Computed values

r2SCAN gives LaZn$_{2}$Ga (P6$_{3}$/mmc, #194) a colour CIELAB (L*) of 81, a colour CIELAB (a*) of 2, a colour CIELAB (b*) of 1 and a colour CIELAB (C*) of 2.

r2SCAN gives Pd$_{6}$Zn$_{2}$B (Fm$\bar{3}$m, #225) a colour CIELAB (L*) of 86, a colour CIELAB (a*) of -1, a colour CIELAB (b*) of 7 and a colour CIELAB (C*) of 7.